Simulation summary

* rutile TiO2 with 1 Ca for Ti and 2 Ta for Ti in 16 formula units, lowest arrangement found, stress-free, space group P1: r²SCAN+rVV10 (remark: not checked against measurements; the rutile cell can't hold a distortion that may lower it) share of O in the valence band edge 0.98, share of Ti in the conduction band edge 0.88, share of O in the conduction band edge 0.06, share of Ta in the conduction band edge 0.06
* perovskite-structured CaGeO3, fully relaxed, space group Pnma: r²SCAN+rVV10 (remark: not checked against measurements) share of O in the valence band edge 0.95, share of Ge in the conduction band edge 0.50, share of O in the conduction band edge 0.48